DFT results

Crystal & Symmetry & Theory & Result \\
\hline
MnRhPtZn & F-43m & r2SCAN + spin-orbit coupling & MAE per unit volume 0.94 MJ/m³; magnetocrystalline anisotropy energy 0.33 meV per magnetic atom \\
CaCo4B4 & P42/n & r2SCAN + spin-orbit coupling & MAE per unit volume 0.12 MJ/m³; magnetocrystalline anisotropy energy 0.035 meV per magnetic atom \\
Cr2FeB2 & P4/mbm & r2SCAN + spin-orbit coupling & MAE per unit volume 0.19 MJ/m³; magnetocrystalline anisotropy energy 0.052 meV per magnetic atom \\
V2Fe5 & I4/mmm & r2SCAN + spin-orbit coupling & MAE per unit volume -1.70 MJ/m³; magnetocrystalline anisotropy energy -0.13 meV per magnetic atom \\
Na2CrVSe4 & P2/m & r2SCAN + spin-orbit coupling & MAE per unit volume 0.13 MJ/m³; magnetocrystalline anisotropy energy 0.068 meV per magnetic atom; magnetocrystalline anisotropy field μ₀H_A 0.94 T; magnetic hardness parameter 1.16; theoretical maximum energy product 24 kJ/m³ \\
TiTaPd6 & P4/mmm & r2SCAN + spin-orbit coupling & MAE per unit volume 1.12 MJ/m³; magnetocrystalline anisotropy energy 0.84 meV per magnetic atom \\
MnCoAl2 & I4/mmm & r2SCAN + spin-orbit coupling & MAE per unit volume 0.15 MJ/m³; magnetocrystalline anisotropy energy 0.045 meV per magnetic atom \\
Sr2CoAsN & P4/mmm & r2SCAN + spin-orbit coupling & MAE per unit volume -0.13 MJ/m³; magnetocrystalline anisotropy energy -0.085 meV per magnetic atom \\
Y2CoSi2 & C2/m & r2SCAN + spin-orbit coupling & MAE per unit volume 0.24 MJ/m³; magnetocrystalline anisotropy energy 0.14 meV per magnetic atom \\
γ-lithium iron dioxide & I41/amd & r2SCAN + spin-orbit coupling & MAE per unit volume 0.78 MJ/m³; magnetocrystalline anisotropy energy 0.17 meV per magnetic atom \\
Mn4Pt15Ga & P4/mmm & r2SCAN + spin-orbit coupling & MAE per unit volume 0.41 MJ/m³; magnetocrystalline anisotropy energy 0.19 meV per magnetic atom; magnetocrystalline anisotropy field μ₀H_A 1.4 T; magnetic hardness parameter 0.99; theoretical maximum energy product 104 kJ/m³ \\
FeSbTe & Pmn21 & r2SCAN + spin-orbit coupling & MAE per unit volume 0.45 MJ/m³; magnetocrystalline anisotropy energy 0.18 meV per magnetic atom \\